cubic IrNiSc₂ (Fm-3m) by r2SCAN meta-GGA → crystal density 8.76 g/cm³, E_compound − E_competing phases -13 meV per atom, cohesive energy per atom 5.77 eV atom⁻¹, DOS at E_F 0.54 per eV per atom
Si5C5H2 (P3m1) by r2SCAN+rVV10 → atomic volume 10.2 A^3/atom
Mg5NbRh4 (Cmmm) by r2SCAN meta-GGA → ΔE_f -0.52 eV atom⁻¹
monoclinic B₆Ba₃Ca₅N₁₂Na₂ (P2/m) by r2SCAN meta-GGA → ΔE_f -1.27 eV atom⁻¹
Ho2AlGe2 (Immm), (110) surface by r2SCAN meta-GGA → E_vac − E_F 4.32 eV
rhombohedral ordered IrTe₁.₅Se₁.₅ (R-3) by r2SCAN+rVV10 → crystal density 8.53 g/cm³, E_compound − E_competing phases 273 meV per atom, cohesive energy per atom 3.86 eV atom⁻¹, DOS at E_F 0.56 per eV per atom
monoclinic AuI₂La (C2/m) by r2SCAN+rVV10 → modulus of rigidity 11 GPa, elastic modulus (E) 28 GPa
β′-MoO₃ by r2SCAN+U+rVV10 → compression modulus 46 GPa
SnGeSi2As4 (C2/m) by r2SCAN+rVV10 → atomic volume 24.6 A^3/atom
Nb3Rh11Cu4 (Cmmm) by r2SCAN meta-GGA → crystal density 11.16 g/cm³, E_compound − E_competing phases 22 meV per atom, cohesive energy per atom 5.63 eV atom⁻¹, DOS at E_F 0.62 per eV per atom
rhombohedral La₂Ni₂Se(11-20) (R-3m), sites: 1 by RPA, on RPBE's structures → E_ads(N) from the RPA -0.94 eV
hexagonal Al₄CsTe₂Y₃ (P-6m2) by r2SCAN meta-GGA → compression modulus 48 GPa
orthorhombic Au₂Ba₂Pt (Cmcm) by DFT (PBEsol) → ΔE_f -0.66 eV atom⁻¹
Ca3PI3 (I4132) by r2SCAN meta-GGA → magnetic moment 0.00 μB per atom
tetragonal As₃In₄S (I-42m) by r2SCAN+rVV10 → atomic volume 28.6 A^3/atom
rhombohedral Al₈La₇O₂₄Th(11-23) (R32) by r2SCAN meta-GGA → surface energy γ 1.57 J m⁻²
tetragonal Fe₃Mn₂O₂ (I4/mmm) by r2SCAN meta-GGA → atomic volume 11.4 A^3/atom
tetragonal O₈PSc₂V (I-4m2) by TASK → theoretical TASK band gap indirectness (E_dir − E_g) 0.00 eV
Ba2Hf2Si3O12 (P213) by r2SCAN meta-GGA → atomic volume 14.3 A^3/atom
monoclinic HfO₂ by G0W0 with spin-orbit coupling → theoretical VBM–CBM gap 6.19 eV [measured: band gap 6.0 eV (monoclinic, approximate)]
triclinic Co₈Ga₇Ge₅ (P1) by r2SCAN meta-GGA → modulus of rigidity 56 GPa, elastic modulus (E) 148 GPa
Sc2SbAs (R-3m), (10-14) surface, slab: large by the study of adsorption in BEEF-vdW (on RPBE's structures) → standard deviation of the oxygen adsorption energy over the BEEF-vdW ensemble 0.34 eV
monoclinic Bi₃O₁₆SbTa₄ (P2/c) by HSE06 hybrid DFT → theoretical VBM–CBM gap 3.98 eV
monoclinic Bi₄N₉Ti₁₂ (C2/m) by r2SCAN meta-GGA → crystal density 6.72 g/cm³, cohesive energy per atom 5.77 eV atom⁻¹, DOS at E_F 0.457 per eV per atom
Ni2GaSi3 (Pn-3m), interstitial H by r2SCAN meta-GGA (remark: in a cell of 12 atoms) → binding energy for single-H insertion -1.46 eV, relaxation volume of one H interstitial 4.1 Å3
trigonal AuCs₃I₂ (P-3m1) by HSEsol → theoretical VBM–CBM gap 3.68 eV
tetragonal AsO₇RbSi₂ (P4₂/m) by a learned potential, on slabs that it relaxed and DFT didn't → average surface energy of the equilibrium crystal shape from slabs relaxed with a machine-learned potential rather than DFT 0.34 J m⁻², surface area share of the dominant form in the equilibrium morphology (slabs relaxed by ML potential, not DFT) 90 %, equilibrium morphology flatness from MLFF-optimised slabs without DFT re-optimisation 1, Wulff shape elongation (MLIP-relaxed slabs, no DFT relaxation) 4.97, sphericity of the equilibrium crystal shape from slabs relaxed with a machine-learning potential rather than DFT 0.66
cubic Ni₇Si (P4₃32) by r2SCAN meta-GGA → modulus of rigidity 89 GPa, elastic modulus (E) 235 GPa
cubic Co₂SbSc(111) (Fm-3m) by r2SCAN meta-GGA → surface energy γ 2.05 J m⁻²
InSiS3 (R-3) by HSE06 hybrid DFT → theoretical VBM–CBM gap 2.21 eV
monoclinic Al₁₆Ga₇In₈O₄₈Rh (P2) by HSE06 hybrid DFT → magnetic moment 0.00 μB per atom
triclinic AuBi₄Mo₂O₁₆Re (P1) by r2SCAN meta-GGA → compression modulus 31 GPa